First-principles data

compound, system, method, remark, "binding energy of occupied level 13, counted from the highest, with levels of like energy grouped [eV]", "binding energy of occupied level 14, counted from the highest, with levels of like energy grouped [eV]", "binding energy of occupied level 15, counted from the highest, with levels of like energy grouped [eV]", "binding energy of occupied level 16, counted from the highest, with levels of like energy grouped [eV]", "binding energy of occupied level 17, counted from the highest, with levels of like energy grouped [eV]", "binding energy of occupied level 18, counted from the highest, with levels of like energy grouped [eV]"
gaseous NsBu2, name: di-sec-butylaminyl radical, G0W0@ωB97X-D3(BJ)//ωB97X-D3(BJ), not checked against measurements, 14.1, 14.6, 14.9, 15.5, 16.6, 18.3